Ni3Al [Pm-3m, #221], P_i center, PH3 and H2 partial pressures of 1 bar each, compound formation neglected by RPBE on rescaled r2SCAN geometries (remark: not checked against measurements; run without spin, though r2SCAN would give the crystal moments) => log10 of the solubility in P atoms per host atom (100 °C) -4.7, log10 of the solubility in P atoms per host atom (400 °C) -2.8
dissociation of adsorbed HI into adsorbed H and I on Mo(110) with 10.7 preadsorbed F atoms per nm², cell cross-section 1.12 nm^2 by optB88-vdW//rev-vdW-DF2 (remark: the same calculation in rev-vdW-DF2 missed its lab check on clean surfaces' barriers; the layer has a lower arrangement that the search missed; the layer rearranges into a higher form than its reference, and a lower one may exist; any barrier to entering the layer is left out; the saddle is mainly another motion than the bond's breaking; the top lies below the separated reactants or products) => energy of the transition state relative to the gas-phase reactant -0.64 eV
cyclo[CCHCHCHCH]* + * → cyclo[CCCHCHCH]* + H* over Rh(100) by rev-vdW-DF2 => C-H distance in the transition state (breaking bond) 1.64 Å, magnitude of the transition state's imaginary frequency (rigid slab) 757 cm-1, net Bader charge on the adsorbate in the transition state -0.37 e, zero-point correction to the forward barrier -0.13 eV
zinc-blende GaAs [F-43m, #216], Au_Ga center, charge +1, spin 3/2, about C3v symmetry, nucleus: As with 4 Ga at 2.45 to 2.46 Å, 6.21 Å from the atom with the most spin, mean of 3 alike by PBEsol on HSE06 geometries (remark: the ground state is unsure; not a gapped ground state in this method; the isotropic part lacks core polarization; in a test radical the isotropic part was over 25% off the all-electron value) => isotropic ⁷⁵As hyperfine coupling a 12.2 MHz, axial ⁷⁵As hyperfine coupling b (A∥ = a + 2b) 4.07 MHz